DFT results

GFN1-xTB (tight binding) run on W2SSe3, nanosheet finished: mean electron effective mass = 0.46 electron masses
LDA run on orthorhombic lead(II) chloride, +0.75% (010) biaxial strain (remark: doubtful) finished: mean electron effective mass = 0.85 electron masses
BLYP run on CdSiMoO6 (P312) finished: mean electron effective mass = 1.17 electron masses
PBEsol run on hexagonal Ge3Hf3N8 (P-6, hexagonal) finished: mean electron effective mass = 0.33 electron masses
r2SCAN run on tetragonal aluminum thiophosphate (I-4, tetragonal) finished: mean electron effective mass = 0.84 electron masses
optB88-vdW run on θ-Al2O3 (C2/m), at 10 GPa finished: mean electron effective mass = 0.40 electron masses
PBE run on InScN2 (P3m1), on the lattice of InGaN2 finished: mean electron effective mass = 0.24 electron masses
optB88-vdW run on rhombohedral Li2TaVO6 (R3, rhombohedral), +3% uniaxial strain parallel to [0001] (remark: doubtful) finished: mean electron effective mass = 3.14 electron masses